crystal & space group & system & theory & result \\
\hline
TlCu3S2 & P-3m1, #164 & lattice fixed to that of KCu3S2 & HSE & theoretical band gap 1.8 eV \\
LaIrAsO & P4/nmm, #129 & - & DFT-LDA & DOS within ~0.2 eV of E_F 0.309 states/eV per atom \\